Computed values

compound; space group; method; remark; formation energy from the elements [eV/atom]
In3AuTi4; P4/mmm; optB88-vdW; doubtful: it includes the strain energy of another functional's geometry; -0.2
Sn7SSe4Te2; R-3m; MACE-MPA-0 (machine-learned potential); -; -0.4